Simulation summary

Calculations on ScRhZn₂ intermetallic (I4/mmm) (in the ScRhCu₂ lattice) with r2SCAN yield an ab-plane ρ × λ of 11.42 10⁻¹⁶ Ω m² and a ρλ along the c-axis of 17.68 10⁻¹⁶ Ω m².
Calculations on LaScPd₂ intermetallic (P4/mmm) with PBEsol yield an ab-plane ρ × λ of 7.801 10⁻¹⁶ Ω m² and a ρλ along the c-axis of 11.07 10⁻¹⁶ Ω m².
Calculations on SrCaAg2 (P4/mmm) with PBEsol yield an ab-plane ρ × λ of 10.96 10⁻¹⁶ Ω m², a ρλ along the c-axis of 11.23 10⁻¹⁶ Ω m², a ν (Hill average) of 0.298, a longitudinal sound speed in the polycrystalline material of 3.301 km s⁻¹, a shear sound speed (polycrystalline) of 1.772 km s⁻¹ and a Debye temperature from elastic wave velocities of 198.2 K.
With PBEsol, we obtain for Hf₂PtPd intermetallic (P4/mmm) an ab-plane ρ × λ of 7.085 10⁻¹⁶ Ω m² and a ρλ along the c-axis of 6.800 10⁻¹⁶ Ω m².